Cs3AuO (R3c, #161) | r2SCAN+rVV10 | density 5.64 g/cm³ | energy above competing phases 75 meV/atom | cohesive energy 2.59 eV/atom
K2LiVCl6 (Fm-3m, #225) | r2SCAN+rVV10 | largest atomic moment 1.72 μB | magnetisation 0.00 T
Ca(ClO2)2 (C2/m, #12) | r2SCAN+rVV10 | density 2.58 g/cm³ | energy above competing phases 321 meV/atom | cohesive energy 3.24 eV/atom [observed: Ca(ClO2)2 (phase not stated): density 2.71 g/cm³ (298 K)]
CaTeBrF (P4/nmm, #129) | r2SCAN+rVV10 | density 4.66 g/cm³ | energy above competing phases 46 meV/atom | cohesive energy 4.23 eV/atom | states at Fermi level 0.08 per eV per atom